Computed values

Q: What does DFT-PBEsol give for a Fe-for-Mn substitution in YMn4Al8 (space group #139) (doped with 25% iron)?
A: The density of states within about 0.4 eV of the Fermi level is 0.663 states/eV per atom, the spin polarisation near the Fermi level is -10.67 %, the net spin moment of the cell is 7.205 μB and the largest spin moment on one atom is 2.060 μB.